DFT-PBE run on Pt4CuAl3 (Pbam) finished: energy of formation = -0.80 eV per atom
HSEsol run on RbGeCl3 (P21/m) finished: net moment = 0.00 μB per atom
DFT-HSE06 run on CaLa2ZrO6 (R3) finished: computed band gap = 5.60 eV
DFT-HSE06 run on HgO (Cmcm) finished: computed least direct gap = 3.07 eV
DFT-r2SCAN run on Ca2PdCuAs2 (P-6m2), without spin polarization finished: density = 5.30 g/cm³, cohesive energy = 3.96 eV/atom, states at Fermi level = 0.303 per eV per atom
DFT-r2SCAN run on YRhAs (P-62m) finished: volume = 18.4 Å³ per atom
r2SCAN+U run on LiFeF4 (P-421m) finished: largest atomic moment = 4.02 μB, magnetisation = 0.00 T, lead of parallel spins over the best other order = -53 meV per magnetic atom
DFT-r2SCAN run on CaBi3O4Te2 (Amm2) finished: density = 7.82 g/cm³, energy above competing phases = 41 meV/atom, cohesive energy = 3.84 eV/atom, states at Fermi level = 0.25 per eV per atom